crystal & method & remark & result \\
\hline
aluminum adatom on hafnium (0001) & transition-state theory on RPBE with PBEsol's prefactor & the same calculation in r2SCAN+rVV10 missed its lab check on barriers; the slab's magnetism may be an artefact & per-path rate constant for hopping in the lowest-barrier direction at 25 °C 1.9e+09 s⁻¹; per-path rate constant for hopping in the lowest-barrier direction at 100 °C 9e+09 s⁻¹; per-path rate constant for hopping in the lowest-barrier direction at 250 °C 5.4e+10 s⁻¹; per-path rate constant for hopping in the lowest-barrier direction at 400 °C 1.4e+11 s⁻¹ \\
chlorine adatom on tantalum (100) & transition-state theory on RPBE with r²SCAN+rVV10's prefactor & the same calculation in r2SCAN+rVV10 missed its lab check on barriers; only a scale, as the barrier is under 3 kT & per-path rate constant for hopping in the lowest-barrier direction at 250 °C 3.6e+11 s⁻¹; per-path rate constant for hopping in the lowest-barrier direction at 400 °C 6.6e+11 s⁻¹ \\
rhodium adatom on niobium (110) & transition-state theory on RPBE with r²SCAN+rVV10's prefactor & the same calculation in r2SCAN+rVV10 missed its lab check on barriers & per-path rate constant for hopping in the lowest-barrier direction at 25 °C 15000 s⁻¹; per-path rate constant for hopping in the lowest-barrier direction at 100 °C 590000 s⁻¹; per-path rate constant for hopping in the lowest-barrier direction at 250 °C 4e+07 s⁻¹; per-path rate constant for hopping in the lowest-barrier direction at 400 °C 4.1e+08 s⁻¹ \\
zirconium adatom on copper (100) & transition-state theory on RPBE with r²SCAN+rVV10's prefactor & the same calculation in r2SCAN+rVV10 missed its lab check on barriers & per-path rate constant for hopping in the lowest-barrier direction at 25 °C 130000 s⁻¹; per-path rate constant for hopping in the lowest-barrier direction at 100 °C 3.8e+06 s⁻¹; per-path rate constant for hopping in the lowest-barrier direction at 250 °C 1.8e+08 s⁻¹; per-path rate constant for hopping in the lowest-barrier direction at 400 °C 1.6e+09 s⁻¹ \\
Ru monomer on a monolayer of Cu strained pseudomorphically to Pt(111) & transition-state theory on RPBE with r²SCAN+rVV10's prefactor & not checked against measurements; the adatom is metastable, as it's lower once it enters or rearranges the surface; it's partly embedded in the top layer; functionals disagree on its spin; the added element's arrangement is assumed; only a scale, as the barrier is under 3 kT & per-path rate constant for hopping in the lowest-barrier direction at 25 °C 2.8e+11 s⁻¹; per-path rate constant for hopping in the lowest-barrier direction at 100 °C 4.6e+11 s⁻¹; per-path rate constant for hopping in the lowest-barrier direction at 250 °C 8.4e+11 s⁻¹; per-path rate constant for hopping in the lowest-barrier direction at 400 °C 1.2e+12 s⁻¹ \\
one adsorbed Ag atom on a (111)-oriented Al substrate compressed by 1.5% along both in-plane directions & transition-state theory on r²SCAN+rVV10 & not checked against measurements; only a scale, as the barrier is under 3 kT & per-path rate constant for hopping in the lowest-barrier direction at 25 °C 8.9e+10 s⁻¹; per-path rate constant for hopping in the lowest-barrier direction at 100 °C 1.5e+11 s⁻¹; per-path rate constant for hopping in the lowest-barrier direction at 250 °C 2.9e+11 s⁻¹; per-path rate constant for hopping in the lowest-barrier direction at 400 °C 4.1e+11 s⁻¹ \\
a single Mn adatom on Au(100) & transition-state theory on RPBE with r²SCAN+rVV10's prefactor & the same calculation in r2SCAN+rVV10 missed its lab check on barriers & per-path rate constant for hopping in the lowest-barrier direction at 25 °C 1.7 s⁻¹; per-path rate constant for hopping in the lowest-barrier direction at 100 °C 520 s⁻¹; per-path rate constant for hopping in the lowest-barrier direction at 250 °C 360000 s⁻¹; per-path rate constant for hopping in the lowest-barrier direction at 400 °C 1.4e+07 s⁻¹ \\
aluminum adatom on rhenium (0001) & transition-state theory on PBEsol with r²SCAN+rVV10's prefactor & the same calculation in r2SCAN+rVV10 missed its lab check on barriers & per-path rate constant for hopping in the lowest-barrier direction at 25 °C 7.8e+08 s⁻¹; per-path rate constant for hopping in the lowest-barrier direction at 100 °C 4.4e+09 s⁻¹; per-path rate constant for hopping in the lowest-barrier direction at 250 °C 3.1e+10 s⁻¹; per-path rate constant for hopping in the lowest-barrier direction at 400 °C 9.3e+10 s⁻¹ \\
single Co adatom on fcc Co(111) & transition-state theory on RPBE & the same calculation in r2SCAN+rVV10 missed its lab check on barriers & per-path rate constant for hopping in the lowest-barrier direction at 25 °C 1.8e+10 s⁻¹; per-path rate constant for hopping in the lowest-barrier direction at 100 °C 4.9e+10 s⁻¹ \\
osmium adatom on iridium (100) & transition-state theory on RPBE with r²SCAN+rVV10's prefactor & the same calculation in r2SCAN+rVV10 missed its lab check on barriers & per-path rate constant for hopping in the lowest-barrier direction at 25 °C 3.2e-10 s⁻¹; per-path rate constant for hopping in the lowest-barrier direction at 100 °C 7.8e-06 s⁻¹; per-path rate constant for hopping in the lowest-barrier direction at 250 °C 0.78 s⁻¹; per-path rate constant for hopping in the lowest-barrier direction at 400 °C 460 s⁻¹ \\
a single Pt adatom on Ni(111) under 1.5% of biaxial tension & transition-state theory on r²SCAN+rVV10 with RPBE's prefactor & not checked against measurements; the adatom is metastable, as it's lower once it enters or rearranges the surface & per-path rate constant for hopping in the lowest-barrier direction at 25 °C 1.3e+10 s⁻¹; per-path rate constant for hopping in the lowest-barrier direction at 100 °C 3.4e+10 s⁻¹ \\
iron adatom on silver (100) & transition-state theory on RPBE with r²SCAN+rVV10's prefactor & the same calculation in r2SCAN+rVV10 missed its lab check on barriers & per-path rate constant for hopping in the lowest-barrier direction at 25 °C 670 s⁻¹; per-path rate constant for hopping in the lowest-barrier direction at 100 °C 62000 s⁻¹; per-path rate constant for hopping in the lowest-barrier direction at 250 °C 1.1e+07 s⁻¹; per-path rate constant for hopping in the lowest-barrier direction at 400 °C 1.9e+08 s⁻¹ \\